Computed values

* WMoTe4, sheet, +0.75% biaxial strain in its plane: GGA-PBE work function Φ 4.35 eV
* SnSrSe2Te, atomically thin sheet: r2SCAN meta-GGA (remark: doubtful) work function Φ 5.52 eV
* WNbSe4, atomically thin sheet, biaxial strain ε∥ = +1.5%: GGA-PBEsol work function Φ 5.44 eV
* MoReSe4, sheet: GGA-PBEsol work function Φ 4.35 eV
* MoSTe, atomically thin sheet: GGA-PBE work function Φ 4.41 eV
* FeRuBr6, atomically thin sheet, biaxial strain ε∥ = -0.8%: GGA-PBEsol (remark: doubtful) work function Φ 5.71 eV
* ReMoS4, atomically thin sheet, biaxial strain ε∥ = +2%: GGA-PBE work function Φ 4.37 eV
* TaSe2, atomically thin sheet: GGA-PBEsol work function Φ 5.44 eV
* ZrTe2, sheet: GGA-PBEsol work function Φ 4.90 eV
* VWSe2Te2, atomically thin sheet, uniaxial ε = +3% along the shortest lattice translation: GGA-PBEsol (remark: doubtful) work function Φ 4.77 eV
* MoS2, sheet: revPBE work function Φ 5.64 eV
* MoWNb2S6Se2, atomically thin sheet, biaxial strain ε∥ = +1.5%: DFT-LDA work function Φ 6.12 eV
* ReMoS2Te2, atomically thin sheet: r2SCAN+rVV10 (remark: doubtful) work function Φ 3.77 eV
* TeMoO6, atomically thin sheet, biaxial strain ε∥ = +3%: GGA-PBE (remark: doubtful) work function Φ 8.49 eV
* MoZrS4, atomically thin sheet, biaxial strain ε∥ = +1%: GGA-PBEsol work function Φ 6.16 eV
* Sn2SeTe, atomically thin sheet, keeping the Ge2SeTe lattice: HSE03 (remark: doubtful: this k-mesh is coarse for a metal) work function Φ 3.42 eV
* VSe2, atomically thin sheet, uniaxial ε = +1.5% along the shortest lattice translation: GGA-PBEsol work function Φ 5.09 eV
* MoSe2, atomically thin sheet, biaxial strain ε∥ = +3%: HSE06 hybrid DFT (remark: doubtful) work function Φ 5.61 eV
* VTiSe2Te2, atomically thin sheet, biaxial strain ε∥ = +1%: GGA-PBE (remark: doubtful) work function Φ 4.72 eV
* HfSTe, atomically thin sheet, biaxial strain ε∥ = -1.2%: LDA+SOC (remark: doubtful) work function Φ 4.85 eV
* NbTaS2Se2, atomically thin sheet: r2SCAN meta-GGA work function Φ 5.85 eV
* VWTe4, atomically thin sheet: BLYP work function Φ 4.54 eV
* MoNbSe2Te2, atomically thin sheet: GGA-PBEsol (remark: doubtful) work function Φ 5.00 eV
* Ti2SSe3, atomically thin sheet: r2SCAN meta-GGA work function Φ 5.46 eV